1. W2MoS4Se2 (#187), substitutional vanadium on the Mo site, 1 in 4: PBEsol (remark: doubtful: it includes the strain energy of another functional's geometry) substitution energy 0.08 eV
2. KRbNbBr2I4 (#5): r2SCAN enthalpy of formation -1.35 eV per atom
3. Fe3Co2PtNi6 (#6): r2SCAN N(E) within ~0.4 eV of E_F 0.795 states/eV per atom, spin polarization near the Fermi level -62.01 %, maximum spin magnetic moment on a single atom 3.106 μ_B, mixing enthalpy with respect to Pm FePtNi2 and Pm FeCoNi2 9.926 meV atom⁻¹
4. FeIr3 (#221), substitutional Rh on the Ir site (Rh_Ir), 1 in 24: r²SCAN+rVV10 (remark: doubtful: it includes the strain energy of another functional's geometry) substitution energy -0.10 eV